DFT results

- clean GaN(10-10) surface, etch step CCl4(g) → CCl3 (on 2 Ga) + Cl (on 1 Ga), where the CCl3 is held only through its Cl, with no bond from its C to the surface (CCl4 breaking its C-Cl bond), 0.99 nm² cell: HSE06-D3(BJ)//r2SCAN+rVV10 (remark: a far lower form of the product probably exists; the path was followed in a higher electronic state) calculated bandgap of the thin slab with surface states in the adsorbed-product configuration 1.91 eV
- β-Si3N4(0001) surface with 6.0 NH2 groups and 6.0 NH groups per nm², etch step (*N)SiF3 + H2S(g) → *NH + SiF3(SH)(g) (H2S breaking the last Si-N back bond; once the site has reacted with 2 HF; the site also has a dative bond), 1.50 nm² cell: HSE06-D3(BJ)//r2SCAN+rVV10 (remark: other bonds change too; the reference surface relaxed to a lower form) calculated Eg of the thin slab at the TS, surface states included 4.83 eV, calculated thin-slab band gap including surface states after the reaction step and removal of any gaseous product 4.20 eV, slab HOMO energy vs. vacuum after reaction, with any gas-phase product removed -4.94 eV, slab LUMO energy vs. vacuum after reaction, with any gas-phase product removed -0.74 eV
- hydroxylated (101) face of α-cristobalite (SiO2) bearing 4.9 Q³ silanols per nm², etch step H(g) → H (on the site's own Si), with the surface's Si-C parted (the first reaction of H• near the Si-O back bond of (*CH2)2(*O)SiF; CH2 in place of two of the site's O neighbours), 1.63 nm² cell: HSE06-D3(BJ)//r2SCAN+rVV10 calculated E_gap (thin slab, incl. surface states, before reaction) 7.11 eV, E_HOMO (slab, before reaction, vs. vacuum) -8.38 eV, lowest unoccupied level of the slab relative to the vacuum level before reaction -1.28 eV, calculated Eg of the thin slab at the TS, surface states included 2.85 eV, calculated bandgap of the thin slab with surface states in the adsorbed-product configuration 3.82 eV
- Br-terminated Ge(100)-(2×1) (one Br per dimer atom), etch step (*Ge)2GeBr2 + H2O(g) → (*Ge)GeBr2(OH) + *GeH (H2O breaking the Ge-Ge back bond; once the site has reacted with 1 Br2), 1.28 nm² cell: r2SCAN+rVV10 (remark: includes the strain of a crowded layer; its k-points omit Γ, so the gap may be too wide; one ligand starts as a bridge to another atom; other bonds change too) calculated bandgap of the thin slab with surface states in the adsorbed-product configuration 1.31 eV
- AlAs(110) slab, otherwise clean, reaction CH3* + H* → CH4(g) (recombinative desorption) at two bonded surface atoms (Al-CH3 and As-H), 1.36 nm² cell: HSE06-D3(BJ)//r2SCAN+rVV10 (remark: its k-points omit Γ, so the gap may be too wide) calculated energy gap of the unreacted thin slab including surface states 2.26 eV, pre-reaction HOMO level of the slab relative to E_vac -5.90 eV, slab LUMO energy relative to vacuum before the reaction step -3.65 eV, calculated thin-slab Eg at the TS including surface states 2.27 eV, calculated thin-slab band gap including surface states after the reaction and removal of any gaseous product 2.20 eV, slab HOMO energy vs. vacuum after reaction (any gas-phase product removed) -6.00 eV
- slab of Si(111) whose top-layer atoms are each capped with one H, etch step (*Si)3Si(OH) + H2O2(g) → (*Si)2Si(OH)2 + *Si(OH) (H2O2 breaking the Si-Si back bond), 1.15 nm² cell: HSE06-D3(BJ)//r2SCAN+rVV10 (remark: its k-points omit Γ, so the gap may be too wide) calculated E_gap (thin slab, incl. surface states, before reaction) 1.84 eV, E_HOMO (slab, before reaction, vs. vacuum) -5.22 eV, lowest unoccupied level of the slab relative to the vacuum level before reaction -3.38 eV, calculated thin-slab band gap including surface states after the reaction step and removal of any gaseous product 1.95 eV, slab HOMO energy vs. vacuum after reaction, with any gas-phase product removed -5.41 eV, slab LUMO energy vs. vacuum after reaction, with any gas-phase product removed -3.46 eV
- hydroxylated α-Al2O3(0001) surface bearing 15.3 bridging OH per nm², reaction O-H* + B(NMe2)3 → O-B(NMe2)2* + HNMe2 (first ligand exchange), 1.37 nm² cell: HSE06-D3(BJ)//r2SCAN+rVV10 calculated energy gap of the unreacted thin slab including surface states 5.65 eV, pre-reaction HOMO level of the slab relative to E_vac -6.32 eV, slab LUMO energy relative to vacuum before the reaction step -0.67 eV, calculated thin-slab Eg at the TS including surface states 4.38 eV, calculated thin-slab band gap including surface states after the reaction and removal of any gaseous product 4.90 eV, slab HOMO energy vs. vacuum after reaction (any gas-phase product removed) -5.69 eV
- Si0.5Ge0.5(100)(2×1) with two H per dimer (one on each atom), etch step (*GeH)(*Si)2SiH + F2(g) → (*Si)2SiHF + *GeHF (F2 breaking the Si-Ge dimer bond), at the Si that starts bonded to H at 1.49, Si at 2.35, Si at 2.36 and Ge at 2.46 Å, whose 2.46 Å bond breaks, 1.22 nm² cell: HSE06-D3(BJ)//r2SCAN+rVV10 (remark: its k-points omit Γ, so the gap may be too wide; one random arrangement of the alloy) calculated E_gap (thin slab, incl. surface states, before reaction) 2.07 eV, E_HOMO (slab, before reaction, vs. vacuum) -5.26 eV, lowest unoccupied level of the slab relative to the vacuum level before reaction -3.19 eV, calculated thin-slab band gap including surface states after the reaction step and removal of any gaseous product 2.09 eV, slab HOMO energy vs. vacuum after reaction, with any gas-phase product removed -5.60 eV, slab LUMO energy vs. vacuum after reaction, with any gas-phase product removed -3.50 eV
- hydroxylated ZrO2(-111) of the monoclinic phase, with 4.5 bridging OH groups per nm², reaction O-Ti(NMe2)3* + H2O → O-Ti(NMe2)2(OH)* + HNMe2 (co-reactant's ligand exchange; following O-H* + Ti(NMe2)4 → O-Ti(NMe2)3* + HNMe2; the grafted Ti is bonded to two O of the surface), 1.33 nm² cell: HSE06-D3(BJ)//r2SCAN+rVV10 calculated energy gap of the unreacted thin slab including surface states 4.07 eV, pre-reaction HOMO level of the slab relative to E_vac -5.57 eV, slab LUMO energy relative to vacuum before the reaction step -1.49 eV, calculated thin-slab Eg at the TS including surface states 4.02 eV, calculated thin-slab band gap including surface states after the reaction and removal of any gaseous product 4.81 eV, slab HOMO energy vs. vacuum after reaction (any gas-phase product removed) -6.50 eV
- a-InGaZnO4 at a surface coverage of 6.9 OH/nm², reaction O-H* + Sn(tBu)(NMe2)3 → O-Sn(tBu)(NMe2)2* + HNMe2 (first ligand exchange), 1.16 nm² cell: HSE06-D3(BJ)//r2SCAN+rVV10 (remark: one patch of a glass that a learned potential made) calculated energy gap of the unreacted thin slab including surface states 3.00 eV, pre-reaction HOMO level of the slab relative to E_vac -6.69 eV, slab LUMO energy relative to vacuum before the reaction step -3.68 eV, calculated thin-slab Eg at the TS including surface states 2.20 eV, calculated thin-slab band gap including surface states after the reaction and removal of any gaseous product 2.97 eV, slab HOMO energy vs. vacuum after reaction (any gas-phase product removed) -5.76 eV
- clean In0.5Ga0.5As(110) surface, etch step NF3(g) → F (on 1 In) + NF2 (on 1 As) (NF3 breaking its N-F bond), 1.46 nm² cell: r2SCAN+rVV10 (remark: its k-points omit Γ, so the gap may be too wide; the alloy is an ordered stand-in) calculated E_gap (thin slab, incl. surface states, before reaction) 1.64 eV, calculated Eg of the thin slab at the TS, surface states included 0.87 eV, calculated bandgap of the thin slab with surface states in the adsorbed-product configuration 1.58 eV